DFT results

* Mg4Au3As [R-3m], (10-10) surface, 4.0 Å film: r2SCAN (remark: doubtful: it includes the strain energy of another functional's geometry) surface energy 0.81 J/m²
* Ta7V6 (10-11) [R-3m], 12.9 Å thin film: PBEsol surface energy 2.87 J/m²
* Si2C [I-4m2], (100) surface, 6.5 Å film: MS0 (remark: doubtful: it includes the strain energy of another functional's geometry) surface energy 1.75 J/m²
* wurtzite cadmium(II) selenide (10-10) [P63mc], 3.7 Å thin film: PBEsol surface energy 0.27 J/m²
* Zr3PdAu2Zn3 (10-10) [P-62m], 12.9 Å thin film: HISS (remark: doubtful: it includes the strain energy of another functional's geometry) surface energy 2.03 J/m²
* Zr2FeSi2 (010) [C2/m], 7.7 Å thin film: HSE06 (remark: doubtful: it includes the strain energy of another functional's geometry) surface energy 1.83 J/m²
* L12 NbRu3 [Pm-3m], (311) surface, 3.5 Å film: r2SCAN surface energy 3.04 J/m²
* Ca2Ag (110) [Pnma], 7.1 Å thin film: HSE06 (remark: doubtful: it includes the strain energy of another functional's geometry) surface energy 0.63 J/m²
* CaCu4Zn2 (101) [I4/mmm], 11.7 Å thin film: r²SCAN+D4 surface energy 1.56 J/m²
* Ti2Te (001) [I4/mmm], 13.1 Å thin film: r2SCAN surface energy 2.36 J/m²
* BaPb3 (0001) [R-3m], 14.3 Å thin film: LDA (remark: doubtful: it includes the strain energy of another functional's geometry) surface energy 0.46 J/m²
* ytterbium dodecaboride (YbB12) [Fm-3m], (001) slab, 7.5 Å thin film: r2SCAN surface energy 3.87 J/m²
* Ga3Al2N2As3 (11-20) [R3m], 7.3 Å thin film: HSE03 (remark: doubtful: it includes the strain energy of another functional's geometry) surface energy 0.09 J/m²
* LaScTiIr2 (100) [I-4m2], 6.4 Å thin film: MACE-MPA-0 (machine-learned potential) surface energy 1.33 J/m²
* PdGa3Sn (010) [P21/m], 7.8 Å thin film: HSEsol (remark: doubtful: it includes the strain energy of another functional's geometry) surface energy 0.81 J/m²
* La4Bi2AsN2 (010) [C2/m], 4.2 Å thin film: r2SCAN surface energy 0.70 J/m²